Simulation summary

Crystal  Case  Functional  Remark  Result
amorphous InGaZnO4 of low density (5.24 g/cm³)  O atom (bonded to 3 In and 1 Zn; 2.71 Å from the defect) at an O vacancy holding one H (charge -1; as H on metal; the missing O was bonded to 2 In and 2 Zn; nearest metals In at 1.5 Å, In at 2.1 Å, Zn at 2.5 Å, Zn at 2.6 Å and Ga at 3.9 Å)  DFT (r2SCAN)  such values missed their lab check; a learned potential made the glass; metals trap two of the electrons, and in HSE06 such forms are almost never as stable as charge +1  quadrupole coupling C_Q of ¹⁷O -2.45 MHz; field-gradient asymmetry η 0.63
amorphous In-Ga-Zn-O (In:Ga:Zn = 2:1:3)  O atom (bonded to 2 In, 1 Ga and 1 Zn at 1.89 to 2.36 Å), defect-free, melt-quenched sample 2  r2SCAN with semicore states  such values missed their lab check; a learned potential made the glass  quadrupole coupling C_Q of ¹⁷O 2.73 MHz
amorphous In-Ga-Zn oxide (In:Ga:Zn = 2:2:1)  O atom (bonded to 4 In; 2.81 Å from the defect) at interstitial H (charge +1; as a hydroxyl; nearest metals In at 2.6 Å, Ga at 2.6 Å, In at 2.7 Å, Ga at 2.7 Å and Ga at 3.0 Å)  LAK on r2SCAN geometries  such values missed their lab check; a learned potential made the glass  quadrupole coupling C_Q of ¹⁷O 1.32 MHz
amorphous In-Ga-Zn-O (In:Ga:Zn = 1:3:2)  O atom (bonded to 2 Ga and 1 Zn at 1.85 to 1.92 Å) (the 3rd highest in coupling of 3 such), defect-free, melt-quenched sample 7  HSE06 on r2SCAN geometries  such values missed their lab check; a learned potential made the glass  quadrupole coupling C_Q of ¹⁷O 4.10 MHz